First-principles data

At the HSE06 level, a substitutional S atom (S_C) in cubic diamond (carbon) (charge -1, spin 1/2, about C2v symmetry, nucleus: C with 4 C at 1.54 to 1.55 Å, 4.57 Å from the atom with the most spin, mean of 2 alike) (remark: probably depends on the cell's size) shows a ¹³C Fermi contact term a of 15.6 MHz, a ¹³C anisotropic hyperfine parameter b (A∥ = a + 2b) of -0.13 MHz, a spin density integrated over the atom's Voronoi cell of 0.004 electrons and an atomic s spin population ρ_s (PAW sphere) of 0.002 electrons.
According to DD-PBE0 on HSE06 geometries, the vacancy–Sc complex (V_C–Sc_Si) in 4H-silicon carbide (4H polytype, charge 0, spin 1/2, on the hexagonal site of C and the quasi-cubic site of Si, about Cs symmetry, nucleus: C with 4 Si at 1.87 to 1.90 Å, 4.9 Å from the atom with the most spin, mean of 2 alike) has a ¹³C Fermi contact term a of 18.6 MHz, a ¹³C anisotropic hyperfine parameter b (A∥ = a + 2b) of 2.85 MHz and a spin density integrated over the atom's Voronoi cell of 0.032 electrons.